First-principles data

We ran HSE06-D3(BJ)//r²SCAN+rVV10 with a ωB97M-V cluster correction on the reaction WF6 → WF5* + F* (dissociative adsorption) on pristine α-quartz SiO2(0001) reconstructed to close the surface with siloxane bridges (1.44 nm² surface cell) (remark: not checked against measurements; another bond may react more easily; may be largely strain) and found that its ΔE from reactants at infinite separation to product is 2.18 eV.
When a free-standing 0.6 nm diameter [110] nanowire of TaC [Fm-3m, cubic] (8-atom Ta4C4 repeat unit) is calculated with PBEsol on rescaled r²SCAN geometries (remark: this method missed its lab check on elements' work functions; counted from a Fermi level inside its gap), the work function is 3.97 eV.
When Rh(hfac)(CO)2(g) + CH3OH(g) → Rh(CH3O)(CO)2(g) + Hhfac(g) (Hhfac: hexafluoroacetylacetone (enol), hfac: hexafluoroacetylacetonate) is calculated with collision-limit rate theory on PW6B95-D3(BJ)//ωB97X-D3(BJ) (remark: the same calculation in ωB97M-V missed its lab check on rates; no saddle was found, and the real rate may be far lower), the log10 of the upper-bound bimolecular rate constant in cm³/(molecule·s) at 100 °C (high-pressure limit) is -29.9, the log10 of the upper-bound bimolecular rate constant in cm³/(molecule·s) at 200 °C (high-pressure limit) is -25.1, the log10 of the upper-bound bimolecular rate constant in cm³/(molecule·s) at 300 °C (high-pressure limit) is -21.9 and the log10 of the upper-bound bimolecular rate constant in cm³/(molecule·s) at 400 °C (high-pressure limit) is -19.7.
When Ti_i in amorphous Al2O3 (+4 charge state, Fermi level at the middle of the gap, averaged over supercells using the most stable site in each) is calculated with DD-PBE0 on r²SCAN geometries (remark: not checked against measurements; a learned potential made the glass), the solution energy relative to a free titanium atom is -6.06 eV.
We ran RPBE ΔSCF on r²SCAN+rVV10 geometries on a C atom (bonded to 3 H and C; one of 6 alike) of intact adsorbed 2,2,6,6-tetramethyl-3,5-heptanedione (enol) on Ru(0001), with a quarter layer of O in hcp hollows (2×2) (coverage 0.57 per nm²) (remark: its lab check passed, but had no case like this) and found that its C 1s binding energy (referenced to the Fermi level, calibrated to one measured line) is 284.88 eV.
We ran DLPNO-CCSD(T)/CBS//B3LYP-D4 plus ωB97M-V/SMD solvation on Si–Ge bond cleavage in SiH2(OH)-GeH3 (a cluster model of SiGe) by F⁻ in aqueous solution (associative pathway, 3 additional explicit waters, etchant concentration 1 mol/L) (remark: this method missed its lab check; the change with temperature is unreliable; rough, as its top isn't a saddle; ωB97M-V's barriers for Ge and SiGe are far above those from measured etch rates) and found that its per-bond log10 TST rate (rate in s⁻¹) for 1 M etchant at T = 80 °C is 6.1.
We ran r²SCAN+rVV10 on the reaction O-H* + SiBr4 → O-SiBr3* + HBr (first ligand exchange) on hydroxylated α-Al2O3(0001) surface with 15.3 nm⁻² of bridging OH (1.37 nm² surface cell) (remark: not checked against measurements) and found that its ΔE_ads of the pre-reaction complex (negative when bound) is -0.52 eV, its energy of reaction ΔE_r (reactants and products both separated) is -0.37 eV and its energy of reaction ΔE_r at the most favourable site studied (reactants and products both separated) is -0.50 eV.
When the Mg_{Si}-Ga_{Si} associate in 4H-SiC (ground-state structure at each charge state q) is calculated with HSE06 hybrid DFT (remark: not checked against measurements), the lowest principal value of the force dipole tensor at defect charge q = 0 (positive when it dilates the crystal) is 13.5 eV, the middle principal value of the elastic dipole tensor P_ij at q = 0 (positive = expands the crystal) is 18.6 eV and the largest eigenvalue of the defect force-dipole tensor at charge 0 (positive when the defect expands the lattice) is 19.6 eV.
We ran r²SCAN+rVV10 on the reaction Br* + H* → HBr(g) (recombinative desorption) at the two atoms of one dimer (C-Br and C-H) on otherwise H-covered diamond(001)-2×1 (1.01 nm² cell) (remark: the saddle covers only part of the step; the saddle may be that of another motion; the surface rearranged as it relaxed) and found that its ΔE_ZPE of activation is -0.17 eV.
When an O atom (bonded to 1 In and 2 Ga; 2.88 Å from the defect) at an O vacancy holding one H (charge +1; as H on metal; the missing O was bonded to 3 Ga; nearest metals Ga at 1.9 Å, Ga at 2.1 Å, Ga at 2.4 Å, Ga at 3.4 Å and Ga at 3.6 Å) in amorphous In-Ga oxide (In:Ga = 1:5) is calculated with r2SCAN meta-GGA (remark: such values missed their lab check; a learned potential made the glass; includes a lasting rearrangement of the glass), the electric quadrupole coupling constant C_Q of the O-17 nucleus is 6.33 MHz and the quadrupole asymmetry parameter η is 0.09.
When the V_{B}-S_{N} associate in cubic BN (charge +1, spin 1/2, about Cs symmetry, nucleus: N with 3 B at 1.53 to 1.56 Å, 2.86 Å from the atom with the most spin) is calculated with DD-PBE0 on HSE06 geometries (remark: may be spin-contaminated), the isotropic hyperfine parameter A_iso of ¹⁴N is -50.3 MHz, the ¹⁴N anisotropic hyperfine constant b (A∥ = a + 2b) is -29.0 MHz, the ¹⁴N NQCC is 2.48 MHz and the site spin magnetisation (Voronoi-cell integration) is -0.516 electrons.
We ran B3LYP-D4/C-PCM on the fourth intermediate in the aqueous cleavage of the Zr-O bond of Zr(OH)3-OZr(OH)3 (a cluster model of ZrO2) by H3PO4 (no further explicit waters, etchant at 1 mol/L, a path on which the metal first binds the new group; at this point: with the bond whole and a new group other than water on the metal) and found that its Zr-O bond distance (bond to the leaving group) is 2.131 Å.
We ran r²SCAN+rVV10 on the reaction Ti-O + NH3 → Ti-NH2 + H-O of one molecule with one Ti-O bond in vitreous TiSi2O6 (single reaction site chosen for low E_product, 2.18 Å bond, first shell of attacked Ti: 6 O, of leaving O: 3 Ti, θ at O = 92° and 98° relative to the bond) (remark: barely checked against measurements; a learned potential made the glass; other bonds change too; probably about 0.2 eV too low, to judge by coupled cluster on molecules; the search is unsure in glasses with a metal; includes the molecule's move from another atom, where it may react more easily) and found that its energy barrier relative to the most stable pre-reaction complex at the bond is 1.15 eV.
When an added Y atom in Al2Y [Fd-3m, cubic] (kick-out configuration on an Al site) is calculated with r²SCAN + dilute-defect thermodynamics (remark: not checked against measurements), the E_f,eff (low T, stoichiometric composition) is 5.19 eV.
When the H_{i}-As_{Ge} associate in diamond-cubic Ge (at the measured lattice, charge 0, C3v symmetry, local vibrational mode: the highest of 2, mainly a stretch of Ge-H) is calculated with RPBE (remark: the cell may be too small), the vibrational wavenumber in the harmonic approximation using a cell with 64 sites and a single k point is 1634 1/cm.
We ran LAK + Landauer transport on Ta at the Σ9 (114)[1-10] symmetric tilt grain boundary in fcc Rh (substituting for Rh, 3.26 solute atoms per nm²) (remark: the same calculation in r2SCAN missed its lab check on pure metals' clean boundaries; may not be converged) and found that its solute-induced increase in specific grain boundary resistance is 0.136 fΩ m², its area-specific resistance is 0.535 fΩ m², its 1 − T̄ (T̄ = mean electron transmission probability) is 56.1 % and its Landauer conductance per unit area is 1.049 ×10¹⁵ S/m².
When silicon diffusion along the Σ11 (113)[1-10] symmetric tilt grain boundary in face-centered cubic iridium is calculated with GGA-PBEsol (remark: the same calculation in r2SCAN missed its lab check), the ΔE_seg (reference: most stable solute site in bulk Ir, negative = segregation favored) is -0.54 eV.
When an O atom (bonded to 2 In and 1 Ga; 3.89 Å from the defect) at interstitial H (charge +1; as a hydroxyl; nearest metals Ga at 2.2 Å, In at 2.6 Å, In at 2.6 Å, In at 2.7 Å and In at 2.7 Å) in amorphous InGaO_x (In/Ga = 3/1) is calculated with r2SCAN meta-GGA (remark: not checked against measurements; a learned potential made the glass; without the cell's charged background, about 0.2 eV higher per unit of positive charge; with the core hole its sign may differ), the O 1s binding energy shift in the initial-state approximation, relative to the O mean in the pristine film is 0.05 eV and the initial-state chemical shift of the O 1s XPS binding energy from the same atom's defect-free value is 0.01 eV.
We ran binary-encounter-Bethe (BEB) theory on G0W0 levels//ωB97X-D3(BJ) on gaseous HfCl3(OiPr) (name: trichloro(isopropoxo)hafnium) (remark: not checked against measurements) and found that its maximum total electron-impact ionization cross section is 24.1 Å² and its electron ionization (EI) cross-section peak energy is 73 eV.
We ran r2SCAN meta-GGA on the F-O pair (F off-centre on a vacant Ni site and O off-centre on a vacant Ni site) in NiAl [Pm-3m, cubic] (CsCl type structure, 108-site supercell, 2.35 Å apart, on lattice sites 2.86 Å apart, sharing no host neighbours, F beside 2 Al, O beside 4 Al and 1 Ni) (remark: not checked against measurements; may include binding to the vacancies beside the guests; the interaction reaches far, so further shells and periodic images may matter) and found that its binding energy of the complex (positive if association is favoured) is 1.013 eV.
We ran RPBE on diffusion of the interstitial H along the Σ3 (112)[1-10] symmetric tilt grain boundary in CsCl-type RuAl (remark: not checked against measurements) and found that its energy of the defect at the boundary minus that of the same defect in bulk RuAl is -0.30 eV.
When the N_{i}-Ge_{Ga} associate in alpha-GaN (net spin moment: 1 μB for charge +1, 0 μB for charge 0) is calculated with DD-r²SCAN, the ΔQ (+1/0) is 2.09 amu^½ Å and the largest atom displacement on changing charge state, +1/0 is 0.22 Å.
We ran LC-ωPBE-D3(BJ)/SMD//B3LYP-D4 with no outer waters on the aqueous conversion of [WCl2(OH)3(H2O)]⁻ (octahedral, triplet) to [WCl2(OH)3]⁻ (trigonal bipyramidal, triplet) (reaction balanced with liquid water) (remark: not checked against measurements) and found that its ΔG° at 25 °C is -1.9 kJ mol⁻¹.
When an O atom (bonded to 1 In and 2 Ga at 1.87 to 2.12 Å) in amorphous InGaO_x (In/Ga = 1/1) (sample 7, generated by quenching, no defect introduced) is calculated with HSE06 on r²SCAN geometries (remark: such values missed their lab check; a learned potential made the glass), the electric quadrupole coupling constant C_Q of the O-17 nucleus is 4.17 MHz.
When the band of the W-O stretch of O bonded to Ga and W (mixed with the Ga-O stretch of O bonded to Ga and W; one mode per cell) at the reacting site before the step O-H* + O-WF5* → (O)2WF4* + HF (earlier: WF6 binds at O-H and loses F as HF) on amorphous InGaZnO4 with 6.9 OH per nm² (1.2 nm² cell) is calculated with r²SCAN+rVV10 (remark: such values missed their lab check in r2SCAN+rVV10; one small patch, and a learned potential made the glass), the harmonic wavenumber is 872 1/cm and the harmonic frequency with H replaced by D is 874 1/cm.
We ran r²SCAN+rVV10 on one Ne atom in vitreous SnO2 (at one cell's bottleneck, in a ring of 5 Sn and 5 O atoms, centred 1.64 Å from the nearest atom of the undisturbed glass, closest contact Ne to O 2.19 Å) (remark: not checked against measurements; a learned potential made the glass) and found that its permeation activation energy E_P (maximum along the most favorable pathway through the glass, measured from the free gas) is 2.71 eV, its migration energy E_m (deepest site to the peak of the lowest-barrier path across the glass) is 2.23 eV and its zero-point energy (ZPE) correction to the energy barrier for permeation is 0.05 eV.
When RuSi [Pm-3m, cubic] (under (123)[11-1] shear, all other stress components relaxed) is calculated with GGA-PBEsol (remark: the same calculation in r2SCAN missed its lab check; in r2SCAN an instability sets in before the peak), the theoretical shear strength at the first true-stress peak is 19.3 GPa.
When a Zn atom (bonded to 4 O at 1.95 to 2.01 Å) in a-InGaZnO (In:Ga:Zn = 1:3:6) (sample 6, generated by quenching, no defect introduced) is calculated with r2SCAN meta-GGA (remark: such values missed their lab check; a learned potential made the glass), the ⁶⁷Zn NQCC (C_Q) is -10.0 MHz and the quadrupole asymmetry parameter η is 0.62.
We ran RPBE//rev-vdW-DF2 on CH3I* → CH3* + I* on Co/Si-terminated CoSi2(110) (remark: not checked against measurements) and found that its energy of reaction with all species adsorbed separately is -0.96 eV.
We ran HISS on a Ca_{Ga} center in monoclinic Ga2O3 (Ga sublattice position coordinated by 6 O atoms, mean separation 2.00 Å, total spin magnetization 2 μB (charge state +1), 1 μB (charge state 0), metastable state of the 0 defect) (remark: from an extrapolated curve; such barriers missed their lab check, and real ones can be far lower) and found that its classical barrier for electron capture at charge state +1 (configuration-coordinate diagram) is 1.23 eV.
When the Y_{Hf}-Al_{Hf} associate in m-HfO2 (-1 charge state, S = 1/2, symmetry close to C1) is calculated with HSE06 hybrid DFT (remark: this charge is never the stable one), the sum of Al atomic spin populations is -0.01 electrons, the sum of Hf atomic spin populations is -0.02 electrons, the sum of O atomic spin populations is 1.02 electrons and the sum of Y atomic spin populations is 0.01 electrons.
When the etch step (*As)2(*AsCl)GaCl → the surface without it + GaCl(g) (GaCl leaving; once the site has reacted with 1 Cl2) on bare GaAs(110) (1.35 nm² cell) is calculated with r²SCAN+rVV10 (remark: a structure isn't fully relaxed; it's only for a move to another site; the saddle may be that of another motion), the ZPVE correction to the barrier height is -0.05 eV.